Relaxed structures from a DFT study of a Si dangling bond (backed by three Si) near the interface of HfSiO4 on Si(001)

They can include metastable forms and reference structures, such as a clean host or a free molecule. Learned potentials proposed many of the starting structures, and made any amorphous part.

A reaction's end (FH5Hf19O89Si123), relaxed in HSE06:
237
Lattice="10.8885 0 0 0 10.8885 0 -1.2979 0.0441 32.6726" pbc="T T T"
O 1.191 3.931 0.115
O 3.59 6.836 0.101
O 9.246 1.426 0.17
Si 0.229 5.217 0.473
Si 4.823 5.793 0.451
Si 5.58 10.308 0.509
Si 8.108 2.51 0.631
Si 10.357 0.358 0.715
Si 2.534 7.932 0.741
Si 7.376 8.746 0.732
Si 2.274 2.892 0.789
Si 9.32 4.188 1.747
Si 6.47 1.285 1.791
Si 6.438 6.896 1.826
Si 3.837 4.176 1.924
Si 3.804 9.547 1.883
Si 9.19 9.603 1.934
Si 1.03 1.427 2.082
Si 1.079 6.738 2.068
Si 7.88 5.502 3.1
Si 5.181 2.72 3.177
Si 2.446 0.01 3.264
Si 7.833 0.056 3.306
Si 10.555 2.857 3.312
Si 5.1 8.169 3.3
Si 10.548 8.183 3.251
Si 2.486 5.449 3.397
Si 6.557 4.112 4.519
Si 3.797 1.404 4.592
Si 9.209 1.442 4.629
Si 9.176 6.827 4.583
Si 1.065 9.536 4.597
Si 6.479 9.55 4.635
Si 1.065 4.114 4.696
Si 3.8 6.845 4.715
Si 10.596 0.045 5.935
Si 5.132 0.043 5.974
Si 2.431 2.726 5.992
Si 7.863 2.789 5.973
Si 5.203 5.448 5.953
Si 10.564 5.503 5.972
Si 2.408 8.211 6.008
Si 7.848 8.184 5.973
Si 1.062 1.371 7.345
Si 6.504 1.409 7.313
Si 3.81 4.11 7.306
Si 9.228 4.131 7.346
Si 1.038 6.849 7.334
Si 9.234 9.564 7.291
Si 6.516 6.817 7.355
Si 3.776 9.577 7.354
Si 7.87 0.03 8.645
Si 2.431 5.479 8.643
Si 2.417 0.032 8.723
Si -0.297 2.753 8.69
Si 5.158 2.764 8.673
Si 7.878 5.474 8.725
Si -0.308 8.217 8.674
Si 5.14 8.194 8.695
Si 3.811 1.414 10.033
Si 9.203 1.383 10.026
Si 1.095 4.124 10.021
Si 3.759 6.829 10.042
Si 9.24 6.865 10.049
Si 6.531 9.562 10.034
Si 6.498 4.106 10.067
Si 1.05 9.54 10.06
Si -0.331 0.019 11.374
Si 5.173 0.05 11.377
Si 7.837 2.712 11.414
Si 2.482 2.795 11.382
Si -0.263 5.5 11.363
Si 5.129 5.485 11.402
Si 2.409 8.178 11.426
Si 7.875 8.204 11.419
Si 1.092 1.391 12.623
Si 9.237 4.128 12.651
Si 3.822 9.569 12.707
Si 6.476 1.366 12.838
Si 3.821 4.135 12.82
Si 1.058 6.814 12.814
Si 6.483 6.843 12.757
Si 9.219 9.571 12.795
Si -0.242 2.77 13.915
Si 2.435 0.055 13.989
Si 7.844 5.413 14.028
Si -0.331 8.184 14.149
Si 5.161 8.259 14.127
Si 5.145 2.759 14.229
Si 2.46 5.488 14.192
Si 7.834 10.873 14.2
Si 9.302 1.461 15.275
Si 1.046 4.049 15.401
Si 9.078 6.834 15.415
Si 1.145 9.573 15.376
Si 3.662 1.393 15.49
Si 3.852 6.887 15.53
Si 6.599 4.087 15.56
Si 6.51 9.501 15.674
Si -0.137 0.203 16.571
Si -0.508 5.314 16.563
Si 5.62 5.89 16.69
Si 8.351 2.979 16.779
Si 2.73 8.541 16.802
Si 4.887 10.8 16.812
Si 2.001 2.45 16.862
Si 7.318 7.553 16.874
O 9.353 4.214 17.22
O 0.894 1.277 17.326
O 3.833 9.656 17.509
H 9.982 10.348 17.596
O 0.303 6.19 17.66
O 5.346 0.821 18.102
O 8.202 2.067 18.093
H 5.237 5.53 18.077
O 2.353 2.98 18.348
O 2.067 8.217 18.261
O 7.632 7.543 18.485
Hf 0.583 7.174 19.291
O 3.151 0.657 19.617
Si 4.782 1.01 19.599
O -0.327 0.46 19.821
O 9.914 8.569 19.76
Hf 8.829 1.737 19.946
Hf 3.192 9.428 19.871
Hf 1.521 2.118 19.974
O 9.811 5.895 20.005
O -0.119 3.269 20.147
O 4.15 7.745 20.052
O 5.086 2.46 20.215
O 4.34 5.063 20.244
O 7.5 0.404 20.299
O 1.952 6.267 20.301
O 1.267 9.232 20.314
O 8.326 3.651 20.447
Hf 8.241 7.301 20.351
Si -0.231 9.853 20.487
O 5.197 10.551 20.467
Si 9.714 4.4 20.718
Si 3.519 6.39 20.711
Si 4.246 3.635 20.996
O 2.707 3.189 21.078
O 7.586 8.995 21.261
Si 6.618 10.373 21.433
O 7.052 6.242 21.657
O 1.385 0.962 21.874
O 3.166 9.771 22.042
O -0.62 9.914 22.047
O 9.328 1.665 22.1
O 9.959 4.745 22.29
O 3.626 6.612 22.287
O 9.29 7.371 22.341
O 4.907 3.888 22.488
O 5.732 9.255 22.606
Si 2.661 0.304 22.698
O 6.919 0.569 22.651
O 3.823 1.361 22.92
Si 8.02 1.671 23.118
Si 9.658 6.047 23.213
Hf 7.342 8.01 23.182
Hf -0.187 0.403 23.293
Hf 6.558 5.045 23.32
Hf 4.129 8.205 23.33
O 7.336 3.111 23.362
O 5.734 6.972 23.889
O 8.25 5.908 24.046
O 2.08 7.987 24.016
O 1.84 10.903 24.078
Hf 4.577 2.689 24.188
O 0.04 6.193 24.175
O 8.911 0.996 24.342
O 7.853 9.129 24.656
Si 1.341 6.816 24.878
O -0.233 10.026 24.935
O 5.685 1.319 25.006
O 5.627 4.389 25.155
O 2.433 5.662 25.214
O 3.933 9.208 25.198
O 3.022 3.122 25.32
Hf 1.718 9.44 25.696
Hf 8.863 10.315 25.788
Si 2.536 4.387 26.206
O 0.965 7.683 26.19
Si 5.918 1.105 26.565
Si 4.509 9.29 26.715
O 7.445 0.661 26.908
O 1.085 4.253 26.933
O -1.048 1.149 26.955
O 5.649 8.197 27.071
O 5.04 10.759 27.064
Hf 5.719 4.428 27.204
O 1.22 10.634 27.198
O 5.65 2.503 27.288
O 3.599 4.609 27.44
O 9.009 9.166 27.395
O 3.185 9.102 27.599
O 7.64 4.724 27.707
Si 0.219 0.759 27.825
O 1.138 1.995 28.413
O 5.176 6.163 28.639
Si 5.813 7.655 28.608
Hf 8.415 1.077 28.668
O 9.581 3.186 28.839
Hf 0.609 4.08 28.774
Si 8.662 4.574 28.949
Si 8.498 8.874 28.889
O 7.401 7.666 28.959
O 3.541 0.833 29.098
O -0.908 5.582 29.051
O -0.577 0.283 29.187
O 7.857 10.243 29.449
O 5.274 3.821 29.54
Si 2.308 1.682 29.6
O 1.626 5.701 29.638
O 4.982 8.583 29.635
Hf 3.687 5.03 29.714
Hf 3.357 9.777 29.7
O 7.168 2.045 29.759
O -1.071 8.488 29.816
O 2.414 3.294 29.897
O 1.632 8.784 29.96
O 7.758 4.497 30.288
Si 6.569 3.377 30.416
Hf 0.183 6.993 30.413
O 1.583 0.652 30.629
Hf 0.185 10.088 30.763
H 5.967 8.615 31.112
O 3.947 5.399 31.599
O 3.892 10.242 31.602
O -0.909 6.067 31.73
O 6.129 3.153 31.942
O 6.565 8.387 31.852
H 6.913 6.936 32.005
O 0.394 8.415 32.066
O -1.032 10.791 32.08
H 1.672 2.226 32.367
F 7.045 6.054 32.379

A reaction's end (FH3Hf19O88Si123), relaxed in HSE06:
234
Lattice="10.8885 0 0 0 10.8885 0 -1.2979 0.0441 32.6726" pbc="T T T"
O 1.196 3.935 0.106
O 3.604 6.823 0.11
O 9.253 1.425 0.17
Si 0.25 5.228 0.475
Si 4.825 5.769 0.45
Si 5.622 10.252 0.46
Si 8.112 2.5 0.641
Si 10.358 0.348 0.713
Si 2.551 7.929 0.734
Si 7.431 8.654 0.689
Si 2.278 2.886 0.772
Si 9.33 4.182 1.746
Si 6.481 1.243 1.772
Si 6.451 6.858 1.822
Si 3.845 4.152 1.919
Si 3.841 9.534 1.866
Si 9.2 9.576 1.918
Si 1.044 1.414 2.068
Si 1.105 6.732 2.073
Si 7.894 5.483 3.108
Si 5.194 2.688 3.16
Si 10.565 8.172 3.245
Si 2.47 10.886 3.245
Si 7.846 0.03 3.292
Si 10.58 2.85 3.303
Si 5.126 8.159 3.289
Si 2.507 5.433 3.395
Si 6.566 4.083 4.51
Si 3.811 1.387 4.586
Si 9.226 1.426 4.609
Si 9.194 6.816 4.58
Si 1.087 9.525 4.584
Si 6.499 9.534 4.633
Si 1.083 4.105 4.694
Si 3.826 6.829 4.704
Si 10.615 0.033 5.922
Si 5.221 5.429 5.946
Si 5.146 0.026 5.968
Si 2.446 2.711 5.987
Si 7.88 2.767 5.963
Si 10.579 5.49 5.969
Si 2.429 8.197 5.995
Si 7.865 8.169 5.972
Si 1.076 1.357 7.338
Si 6.52 1.393 7.306
Si 3.824 4.096 7.301
Si 9.242 4.114 7.338
Si 1.056 6.837 7.325
Si 3.791 9.561 7.349
Si 9.254 9.554 7.283
Si 6.532 6.799 7.35
Si 7.885 0.015 8.639
Si 2.445 5.466 8.638
Si 2.431 0.017 8.717
Si -0.283 2.739 8.684
Si 5.173 2.749 8.668
Si 7.893 5.457 8.72
Si -0.29 8.205 8.666
Si 5.155 8.178 8.69
Si 3.825 1.401 10.028
Si 9.216 1.37 10.022
Si 1.108 4.111 10.015
Si 3.772 6.816 10.038
Si 9.256 6.851 10.041
Si 6.545 9.547 10.027
Si 6.511 4.092 10.063
Si 1.064 9.527 10.057
Si 5.186 0.036 11.371
Si 7.85 2.699 11.411
Si 2.495 2.781 11.377
Si -0.25 5.486 11.358
Si 5.141 5.471 11.399
Si 2.422 8.165 11.423
Si 7.888 8.189 11.413
Si -0.318 10.894 11.371
Si 1.104 1.38 12.619
Si 9.248 4.116 12.647
Si 3.834 9.557 12.704
Si 6.486 1.353 12.834
Si 3.832 4.122 12.817
Si 1.07 6.801 12.81
Si 6.495 6.831 12.753
Si 9.23 9.557 12.79
Si -0.231 2.758 13.912
Si 2.446 0.043 13.986
Si 7.855 5.401 14.025
Si -0.321 8.17 14.145
Si 5.171 8.247 14.125
Si 5.155 2.747 14.225
Si 2.471 5.476 14.19
Si 7.843 10.86 14.196
Si 9.31 1.449 15.27
Si 1.055 4.039 15.4
Si 9.086 6.823 15.413
Si 1.155 9.56 15.371
Si 3.67 1.383 15.489
Si 3.861 6.877 15.529
Si 6.609 4.076 15.556
Si 6.518 9.492 15.673
Si -0.131 0.188 16.564
Si -0.499 5.305 16.561
Si 5.629 5.879 16.688
Si 8.36 2.967 16.777
Si 2.737 8.532 16.804
Si 4.894 10.792 16.813
Si 2.005 2.439 16.862
Si 7.326 7.544 16.874
O 9.363 4.202 17.214
O 0.9 1.262 17.314
O 3.841 9.647 17.506
H 9.99 10.333 17.591
O 0.307 6.183 17.658
O 5.348 0.815 18.102
O 8.209 2.055 18.089
H 5.246 5.516 18.074
O 2.349 2.968 18.349
O 2.07 8.213 18.261
O 7.637 7.537 18.484
Hf 0.583 7.17 19.291
O 3.151 0.653 19.616
Si 4.782 1.006 19.6
O -0.326 0.455 19.822
O 9.915 8.565 19.762
Hf 8.829 1.73 19.949
Hf 3.193 9.426 19.883
Hf 1.521 2.113 19.984
O 9.812 5.892 20.004
O -0.118 3.266 20.15
O 4.147 7.742 20.063
O 5.084 2.457 20.217
O 4.339 5.059 20.248
O 7.496 0.402 20.301
O 1.95 6.261 20.3
O 1.268 9.226 20.317
O 8.327 3.647 20.44
Hf 8.241 7.298 20.355
Si -0.231 9.849 20.492
O 5.196 10.547 20.468
Si 9.713 4.396 20.717
Si 3.515 6.384 20.718
Si 4.247 3.631 21.001
O 2.707 3.187 21.082
O 7.589 8.994 21.262
Si 6.617 10.37 21.437
O 7.053 6.236 21.656
O 1.382 0.959 21.878
O 3.164 9.772 22.046
O 9.324 1.661 22.099
O -0.62 9.911 22.052
O 9.954 4.742 22.29
O 3.615 6.603 22.294
O 9.288 7.368 22.339
O 4.904 3.885 22.494
O 5.734 9.252 22.602
Si 2.657 0.303 22.707
O 6.914 0.57 22.652
O 3.816 1.364 22.925
Si 8.016 1.672 23.117
Si 9.656 6.045 23.213
Hf 7.343 8.011 23.187
Hf -0.191 0.398 23.304
Hf 6.556 5.044 23.323
Hf 4.129 8.204 23.327
O 7.336 3.112 23.363
O 5.734 6.969 23.885
O 8.249 5.908 24.048
O 2.085 7.993 24.03
O 1.835 10.904 24.087
Hf 4.559 2.693 24.199
O 0.042 6.194 24.168
O 8.905 1.002 24.344
O 7.85 9.134 24.66
Si 1.333 6.825 24.883
O -0.245 10.037 24.946
O 5.652 1.316 25.023
O 5.622 4.386 25.162
O 2.423 5.671 25.227
O 3.959 9.226 25.168
O 3.003 3.13 25.328
Hf 1.729 9.443 25.718
Hf 8.854 10.326 25.795
Si 2.518 4.395 26.216
O 0.942 7.692 26.19
Si 5.898 1.102 26.58
Si 4.507 9.279 26.695
O 7.434 0.682 26.912
O 1.067 4.271 26.945
O -1.072 1.183 26.964
O 5.615 8.158 27.058
O 5.055 10.734 27.087
Hf 5.706 4.427 27.21
O 1.186 10.651 27.2
O 5.623 2.5 27.305
O 3.585 4.612 27.449
O 8.981 9.195 27.414
O 3.135 9.126 27.519
O 7.621 4.715 27.74
Si 0.195 0.781 27.826
O 1.117 2.015 28.412
O 5.18 6.141 28.647
Si 5.782 7.652 28.615
Hf 8.396 1.097 28.676
Hf 0.59 4.096 28.787
O 9.562 3.211 28.888
Si 8.461 8.898 28.906
Si 8.638 4.597 28.988
O 7.368 7.692 28.963
O 3.521 0.847 29.08
O -0.932 5.606 29.068
O -0.597 0.304 29.191
O 7.836 10.273 29.469
Si 2.293 1.695 29.591
O 5.248 3.812 29.564
O 4.876 8.565 29.565
Hf 3.676 5.041 29.712
O 1.607 5.714 29.652
Hf 3.338 9.782 29.677
O 7.171 2.079 29.786
O -1.102 8.506 29.828
O 2.395 3.308 29.898
O 1.6 8.789 29.932
O 7.721 4.551 30.331
Si 6.55 3.4 30.436
Hf 0.159 7.012 30.404
O 1.564 0.67 30.622
Hf 0.178 10.099 30.748
O 3.96 5.382 31.605
O 3.858 10.252 31.581
O -0.94 6.089 31.741
F 6.65 8.229 31.912
O 6.129 3.186 31.973
O 0.411 8.416 32.063
O -1.035 10.779 32.081
H 1.674 2.23 32.346
